Calculated properties

We ran DFT (PBE) on TiWO5 (space group Amm2) (+2.4% biaxial strain in the (010) plane, other dimensions held) (remark: doubtful) and found that its density of states within about 0.2 eV of the Fermi energy is 0.081 states/eV per atom.
We ran MACE-MPA-0+D3(BJ) (machine-learned potential) on InGa₇Se₈ (space group P3m1) (-1.5% biaxial strain in the (0001) plane) and found that its cell volume per atom is 24.7 Å³ per atom.
We ran SevenNet-0 (machine-learned potential) on Na₃TaNb₂O₉ (space group Cm) (remark: doubtful) and found that its min. optical phonon freq. at Γ (imag. as negative) is 87.92 cm-1.
We ran DFT (PBE) on GeSiO4 (space group C2) (-0.8% biaxial strain in the (001) plane) and found that its cell volume per atom is 15.7 Å³ per atom.
We ran optB88-vdW on In4Te3 (space group R-3m) and found that its density of states within about 0.2 eV of the Fermi energy is 0.524 states/eV per atom.
We ran PBE+D3(BJ) on InGa₃Te₂Se₂ (space group P3m1) (-3% biaxial strain in the (0001) plane) and found that its lattice constant a is 3.873 Å, its length of lattice vector c is 16.67 Å, its volumetric mass density is 5.652 g/cm3, its average nearest-neighbor distance ⟨d_NN⟩ is 2.564 Å, its d_min(Ga–first shell) is 2.449 Å and its largest Ga–ligand distance in the first coordination shell is 2.627 Å.
We ran DFT (PBE) on ZrTi3O8 (space group P1) (-1% biaxial strain in the (001) plane) (remark: doubtful) and found that its direction-averaged hole mass m_h (harmonic mean) is 3.073 m0.
We ran mBJ on HfSn3S8 (space group R-3m) (-1.5% uniaxial strain along [1-100]) and found that its electron band mass is 0.47 m0.